## tetragonal Rb5Lu(O2)4 in I-4, start: r²SCAN
G0W0@r²SCAN results
lowest direct r2SCAN+G0W0 bandgap: 5.57 eV
G₀W₀/r²SCAN gap difference E_g(direct) − E_g(fundamental): 0.11 eV

## NaCl-type LaTe
the RPA on formation and cohesion (on PBEsol's orbitals) results
random-phase-approximation (RPA) formation energy: -1.66 eV atom⁻¹
measured: formation enthalpy -279.2 kJ/mol (298 K, Knudsen effusion mass spectrometry)

## PrCr2Si2C in P4/mmm
DFT-PBE results
average volume per atom: 14.5 Å3/atom

## tetragonal rubidium manganese phosphide (RbMnP) in P4/nmm
DFT-r2SCAN results
current spin polarization P (maximized over direction): 0.0 %
maximum altermagnetic spin splitting: 0.00 eV
average altermagnetic (AM) splitting of opposite-spin bands: 0.000 eV